According to r2SCAN on r2SCAN+rVV10 geometries, an unsupported ultrathin film of rutile-phase TiO2 (P42/mnm) consisting of 6 cation planes parallel to (110) (2×1 supercell, non-passivated, 1 Ta_Ti and 1 N_O in each 38 Å² cell, dopants placed in the second cation layer) (remark: not checked against measurements) has a solution energy (taking up monoclinic TaON and giving off rutile TiO2) of 0.509 eV per Ta and a change on doping in the vacuum-level step (face near the dopants minus far face) of 0.11 eV.